Simulation summary

crystal & space group & system & functional & remark & result \\
\hline
methylated amorphous SiO2 (a model of SiOCH), with 2.8 Si-CH3 and 1.4 OH per nm² & - & reaction O-H* + TiI4 → O-TiI3* + HI, 1.45 nm² cell & optB88-vdW//r²SCAN+rVV10 & not checked against measurements; one patch of a glass that a learned potential made; the slab may have a lower form & ΔE, separated reactants → adsorbed products -0.91 eV; overall energy change of reaction from isolated reactants to isolated products -0.62 eV; energy of desorption of the volatile product 0.28 eV \\
BBr3 adsorbed on the Mo (111) facet & - & - & r²SCAN+rVV10//rev-vdW-DF2 & the same calculation in rev-vdW-DF2 missed its lab check on binding energies; some starts fell apart, so it may be short-lived & free energy of adsorption with harmonic vibrational contributions at 200 °C and 10 Pa -2.15 eV; free energy of adsorption with harmonic vibrational contributions at 300 °C and 10 Pa -1.90 eV; free energy of adsorption with harmonic vibrational contributions at 400 °C and 10 Pa -1.65 eV \\
interstitial oxygen in amorphous indium zinc oxide (In:Zn = 1:5) & - & site whose q = 0 optimized structure is a peroxide, cation distances 2.05 Å (Zn) and 2.39 Å (In) for one O, 2.03 and 2.22 Å (both Zn) for the other & HISS & a learned potential made the glass; not checked against measurements, and a related check on crystals missed; a single hole may be bound too weakly; one site in one model & (-1/0) thermodynamic transition level below the conduction band edge 0.15 eV; (-2/-1) thermodynamic transition level below the conduction band edge 1.47 eV; (-1/0) thermodynamic transition level above the valence band edge 2.62 eV; (-2/-1) thermodynamic transition level above the valence band edge 1.31 eV \\
amorphous Ga-Zn oxide (Ga:Zn = 5:1) & - & O atom (neighbours Ga at 1.85 Å (which has 5 O), Ga at 1.87 Å (2 O), Ga at 1.96 Å (6 O); 2.94 Å from the defect) at an O vacancy holding one H (charge 0; as H on metal; the missing O was bonded to 3 Ga; nearest metals Ga at 1.6 Å, Ga at 1.8 Å, Ga at 2.3 Å, Ga at 3.4 Å and Ga at 3.5 Å) & LAK on r²SCAN geometries & not checked against measurements; a learned potential made the glass; this form is never the stable one in HSE06 & Fermi contact coupling A_iso of ¹⁷O -54.3 MHz; smallest-magnitude ¹⁷O A-tensor principal component -44.8 MHz; ¹⁷O hyperfine tensor eigenvalue of second-largest magnitude -45.3 MHz; ¹⁷O HFC tensor principal value of greatest magnitude -72.7 MHz \\
reaction Sc(cyclo[CCHCHCHCH])CpCl* → ScCpCl* + cyclo[CCHCHCHCH]* on Al/Sc-terminated Al3Sc(111) & - & - & rev-vdW-DF2 & this method puts whole depositions too far uphill & reaction energy with each species adsorbed separately 0.24 eV \\
amorphous InGaZnO4 & - & Zn atom (bonded to 5 O; to 4 O without the defect; 3.16 Å from the defect) at interstitial H (charge -1; as a hydroxyl; nearest metals Ga at 2.2 Å, Ga at 2.5 Å, Ga at 2.7 Å, Zn at 2.8 Å and In at 3.0 Å) & r²SCAN & such values missed their lab check; a learned potential made the glass; metals trap two of the electrons, and in HSE06 such forms are almost never as stable as charge +1; includes a lasting rearrangement of the glass & ⁶⁷Zn quadrupole coupling C_Q (eQV_zz/h) 16.3 MHz; quadrupolar asymmetry parameter ηQ 0.72 \\
gas-phase reaction SbCl3(NH3) → SbCl3 + NH3 & - & - & a collision-limit estimate on CCSD(T)//PBE0-D3(BJ) & not checked against measurements; at the collision or kT/h limit & maximum possible log10 k∞ at 300 °C, k∞ in s⁻¹ 13.1; maximum possible log10 k∞ at 400 °C, k∞ in s⁻¹ 13.1 \\
m-ZrO2 (011) slab in vacuum (P21/c, 8 cation layers) & - & 1 O per face in a 38 Å² surface unit cell, each replaced with 2 Cl & LDA on r²SCAN+rVV10 geometries & not checked against measurements & surface energy σ (mean of both faces, relative to the crystal and free HCl and H2O at 0 K) 0.6 J/m2; E − E_ref (ref.: bulk monoclinic P21/c with isolated HCl and H2O at 0 K) 163.6 meV per cation; total-energy change per oxygen atom of the bare film replaced by 2 Cl, with uptake of HCl and release of H2O (exothermic if negative) -2.690 eV; magnitude of the vacuum potential step across the slab 0.00 eV \\
the gas-phase ion-pair formation e⁻ + GeCl(NH2) → GeCl⁺ + NH2⁻ + e⁻ & - & - & r²SCAN-D4//ωB97X-D3(BJ) & not checked against measurements & thermodynamic threshold (T = 0 K) 10.59 eV \\
a bilayer of MoSSe (Se-Mo-S from the bottom) on MoSSe (S-Mo-Se from the bottom) sliding from AbA BaB to AbA CbC stacking & - & sites lettered from the bottom, anions in capitals & rev-vdW-DF2 & not checked against measurements; sensitive to the choice of valence shells & interlayer Eb (AbA BaB) 23.10 meV Å⁻²; sliding energy barrier from AbA BaB stacking 30.97 meV per unit cell; energy barrier per unit area for sliding out of AbA BaB stacking 3.432 meV Å⁻²; lateral sliding barrier from the AbA CbC-stacked structure 2.15 meV per unit cell; maximum interlayer shear stress for sliding out of AbA BaB stacking 691 MPa \\
bare Ru(0001) & - & band of the in-plane vibration of H bonded to three Ru (the lower in wavenumber of 2 such; one mode per cell) at the reacting site before the step Et* + H* → C2H6 (earlier: C2H6 dissociates at a bond to H), 1.0 nm² cell & GGA-PBEsol & not checked against measurements & infrared band strength per cell for out-of-plane polarisation 0.0 km/mol \\
bare alpha-Al2O3 (0001) & - & O atom (bonded to H and C) of intact adsorbed EtCOOH, at a coverage of 0.73/nm² & r²SCAN+rVV10 & at best metastable, as a reacted form is lower & internuclear distance of the oxygen-hydrogen bond 0.97 angstrom; internuclear distance of the oxygen-carbon bond 1.32 angstrom; height h above the top non-H atom of the adsorbate-free slab 4.3 angstrom \\
non-crystalline In–Ga–Zn oxide with [In]:[Ga]:[Zn] = 1:1:2 & - & Zn atom (bonded to 4 O; 3.07 Å from the defect) at an O vacancy holding one H (charge -1; as H on metal; the missing O was bonded to 1 In and 2 Zn; nearest metals Zn at 1.6 Å, Zn at 1.9 Å, In at 2.0 Å, Zn at 3.0 Å and Zn at 3.1 Å) & r²SCAN & such values missed their lab check; a learned potential made the glass; it may ionize in a larger cell; metals trap two of the electrons, and in HSE06 such forms are almost never as stable as charge +1 & ⁶⁷Zn quadrupole coupling C_Q (eQV_zz/h) -18.6 MHz; quadrupolar asymmetry parameter ηQ 0.38 \\
pristine (100) face of TiN & - & ordered monolayer of the phosphonic acid C4H11O3P (R-PO(OH)2 → RPO3H* + ½ H2, R = butyl), molecular coverage 3.2 nm⁻², 2 per periodic cell & rev-vdW-DF2 & not checked against measurements & energy of reaction per attached molecule starting from the unfunctionalised substrate and the gas (negative if downhill) -3.31 eV; areal reaction energy ΔE/A (uncoated surface and gas as reference, ΔE < 0 favorable) -10.6 eV/nm²; work function of the unfunctionalized surface 3.19 eV \\
electron-impact fragmentation of GeOBr gas into the cation GeO⁺ and the atomic anion Br⁻ & - & - & PBE0-D3(BJ)//ωB97X-D3(BJ) & not checked against measurements & thermodynamic threshold (T = 0 K) 8.55 eV \\
Sb_S point defect in suspended monolayer 2H-WS2 & - & - & r²SCAN+rVV10 with spin–orbit coupling & such values missed their lab check & (0/+1) thermodynamic transition level above the valence band edge -0.31 eV; (0/+1) thermodynamic transition level below the conduction band edge 2.02 eV; vacuum-aligned ε(+1/0) -6.03 eV; (-1/0) thermodynamic transition level above the valence band edge 0.58 eV; (-1/0) thermodynamic transition level below the conduction band edge 1.13 eV; vacuum-aligned ε(0/-1) -5.14 eV \\
Si(100)-(2×1)-H with singly H-terminated dimer atoms & - & reaction Si-H* + HfCl4 → Si-Cl* + HfHCl3 (ligand's swap with surface hydrogen), surface supercell of 1.18 nm² & rev-vdW-DF2//r²SCAN+rVV10 & not checked against measurements & reactant adsorption energy (negative if bound) -0.41 eV; reaction energy after desorption of the gaseous product, relative to the separated reactants 1.11 eV; reaction energy to the adsorbed product state, referenced to the separated reactants, before desorption 0.52 eV; energy required to desorb the gaseous product 0.59 eV \\
Ga2O3 (amorphous) & - & O atom (bonded to 3 Ga; to 4 Ga without the defect; 2.44 Å from the defect) at an O vacancy (charge +2; the missing O was bonded to 3 Ga; nearest metals Ga at 2.1 Å, Ga at 2.1 Å, Ga at 2.3 Å, Ga at 2.7 Å and Ga at 3.1 Å) & r²SCAN & not checked against measurements; a learned potential made the glass; without the cell's charged background, about 0.2 eV higher per unit of positive charge; with the core hole its sign may differ & initial-state contribution to the O 1s binding energy shift from the average over O atoms in the defect-free film 0.16 eV; initial-state chemical shift of the O 1s XPS binding energy from the same atom's defect-free value -0.25 eV \\
cubic SiC & F-43m, cubic & oxygen on a silicon site at a coherent twin boundary (CTB) on (111), ortho-twin, in the 0 charge state & PBEsol on r²SCAN geometries & not checked against measurements; the reference site may not be converged & segregation energy at the site closest to the fault plane (negative = bound) 0.005 eV \\
monoclinic Bi2Pd5 & C2/m, monoclinic & relaxed using the r2SCAN functional, b the shortest axis and a the longest & HSE06 + Boltzmann transport with a constant mean free path & not checked against measurements & orbital MR (B ⊥ I, Bλ = 100 T nm, three-axis average) 3.8 %; orbital MR (B ⊥ I, Bλ = 1000 T nm, three-axis average) 75 %; orbital magnetoresistance with field parallel to current (average of three axes, B times mean free path = 100 T nm) 2.3 %; orbital magnetoresistance with field parallel to current (average of three axes, B times mean free path = 1000 T nm) 34 % \\
alpha-AlF3 (01-12), 5-fold coordinated site & - & reaction AlH2* + F* → Al vacancy + AlH2F(g) at a top Al atom (originally bonded to 5 F), cell area 1.92 nm² & r²SCAN+rVV10 & not checked against measurements & desorption energy (E_des) of the etch product 4.42 eV \\
the reaction SiHCl3* → SiCl3* + H* on Co/Si-terminated CoSi(100) & - & - & rev-vdW-DF2 & it probably has a faster way to split; an earlier saddle may be higher; further bonds break past the saddle & Si–H distance in the transition state, breaking bond 2.49 angstrom; magnitude of the imaginary vibrational wavenumber at the saddle point, slab kept rigid 29 cm-1; Bader charge on the adsorbate in the transition state (net) -0.68 e; ZPE(TS) − ZPE(reactant state) -0.07 eV \\
monoclinic HfO2 & - & N at an interstitial site (N_i), total magnetic moment 1 μB for q = 0 and 0 μB for q = -1 & r²SCAN & such barriers missed their lab check, and real ones can be far lower & classical activation energy for electron capture at charge 0, from the CC diagram 0.30 eV; Marcus electron-capture barrier, q = 0 0.24 eV \\
the gas-phase ion-pair formation e⁻ + Hf(NHMe)(OMe)3 → Hf(NHMe)(OMe)2⁺ + OCH3⁻ + e⁻ & - & - & r²SCAN-D4//ωB97X-D3(BJ) & not checked against measurements & thermodynamic threshold (T = 0 K) 9.26 eV \\
gas-phase reaction SiMe3(OAc) → SiMe3 + OAc & - & - & a collision-limit estimate on PBE0-D3(BJ) & not checked against measurements & maximum possible log10 k∞ at 200 °C, k∞ in s⁻¹ -33.6; maximum possible log10 k∞ at 300 °C, k∞ in s⁻¹ -24.3; maximum possible log10 k∞ at 400 °C, k∞ in s⁻¹ -17.8 \\
splitting of an adsorbed O2 molecule into 2 O adatoms on O-precovered Rh(211), initial O coverage 16.9 nm⁻² & - & A = 1.07 nm² & harmonic transition-state theory on rev-vdW-DF2 & this method missed its lab check on clean surfaces' barriers; the surface itself rearranges; an adsorbed state may be short-lived; the layer has a lower arrangement that the search missed; may include a further rebuilding of the surface; the layer is metastable; the products may have a lower form, or attract & log10 of the reverse rate constant in s⁻¹ at 300 °C, per site at unit coverages 6.8 \\
amorphous Ga-Zn oxide (Ga:Zn = 1:1) & - & O vacancy (charge +1; the missing O was bonded to 3 Ga; nearest metals Ga at 1.8 Å, Ga at 2.0 Å, Ga at 2.1 Å, Zn at 3.3 Å and Zn at 3.6 Å) & HSE & not checked against measurements; a learned potential made the glass & excess energy over the mean of the next higher and next lower charge states (positive means never the ground state) 0.90 eV \\
fragmentation of surface-bound [Al(N(CH3)2)2(acac)] into Al(N(CH3)2)2 and acac adsorbates on the aluminum/cobalt-terminated (110) facet of CoAl & - & acac: acetylacetonate & rev-vdW-DF2 & this method missed its lab check & reaction barrier measured from the adsorbed reactant 0.76 eV; transition-state energy referenced to the vapor-phase reactant -1.83 eV \\
gaseous GaMe3(PH3) & - & name: trimethyl(phosphine)gallium & ωB97M-V//ωB97X-D3(BJ) & not checked against measurements; the ion is at best metastable; a dipole-bound anion wouldn't show in this basis & adiabatic electron affinity (EA_a) -0.27 eV \\
clean Si(001)-2×1, strained by −1.5% in its plane & - & reaction S (adatom) + Si (top layer) → S (top layer) + Si (adatom) (an adatom's exchange into the top layer), 2.29 nm² cell & r²SCAN+rVV10 & not checked against measurements; a bare dimer is flat rather than buckled in some state & ΔE‡ 1.59 eV; barrier for the reverse reaction 0.68 eV; effective energy barrier (largest climb from any state to any later state on the path) 1.59 eV \\
tetragonal NbP & I4_1md, tetragonal & isolated 1.17 nm thick (100) slab, d = 7 ML, current parallel to [001], T = 300 K & PBEsol on rescaled r²SCAN geometries & not checked against measurements; functionals differ widely on its moments; very sensitive to the Fermi level & width-normalized ballistic conductance 1.49 G₀/nm; ballistic conductance per unit cross-sectional area 0.0992 ×10¹⁵ S/m²; ratio of ballistic conductance per cross-sectional area to that of the bulk 3.70; conductivity relative to bulk at the same constant relaxation time 1.69 \\
gas-phase abstraction Ru(C2H5)Cp(CO)2 + OH → Ru(C2H4)Cp(CO)2 + H2O & - & - & transition-state theory with Eckart tunneling on PBE0-D3(BJ)//ωB97X-D3(BJ) & not checked against measurements; overstated, as the saddle lies below the reactants & base-10 logarithm of the limiting high-pressure rate constant k∞ in cm³ molecule⁻¹ s⁻¹ at 100 °C -11.1; base-10 logarithm of the limiting high-pressure rate constant k∞ in cm³ molecule⁻¹ s⁻¹ at 200 °C -11.5; base-10 logarithm of the limiting high-pressure rate constant k∞ in cm³ molecule⁻¹ s⁻¹ at 300 °C -11.7; base-10 logarithm of the limiting high-pressure rate constant k∞ in cm³ molecule⁻¹ s⁻¹ at 400 °C -11.9 \\